DFT results

tetrataenite (FeNi) / PBEsol / density of states within about 0.2 eV of the Fermi level: 0.637 states/eV per atom / mean Fermi velocity: 4.525 10⁵ m/s / spin polarisation near the Fermi level: -30.54 % / largest spin moment on one atom: 2.518 μB; vs measured: Fe0.5Ni0.5 (alloy, Fm-3m): ordered moment = 2.54 μB (single crystal, for Fe, 300 K, disordered, neutron scattering)
InCu2 (P-3m1, #164), on the lattice of AgCu2 / LAK / density of states within about 0.2 eV of the Fermi level: 0.283 states/eV per atom
CeMo2CSi2 (P4/mmm, #123), +1% biaxial strain in the (110) plane / r²SCAN (remark: doubtful) / density of states within about 0.2 eV of the Fermi level: 0.735 states/eV per atom
Mg3Pd3As4 (P-43m, #215), +1.6% uniaxial strain along [111] / PBEsol / density of states within about 0.2 eV of the Fermi level: 0.536 states/eV per atom / energy relative to the unstrained cell: 0.954 meV/atom / uniaxial stress, positive in tension: 0.910 GPa